Calculated properties

Q: What does LAK on r²SCAN geometries give for a Zn atom (bonded to 4 O at 1.91 to 2.02 Å) (the higher in coupling of 2 such) in reduced-density amorphous InGaZnO₄ (ρ = 5.24 g cm⁻³) (defect-free, melt-quenched sample 7) (remark: such values missed their lab check; a learned potential made the glass)?
A: The ⁶⁷Zn C_Q is 15.4 MHz.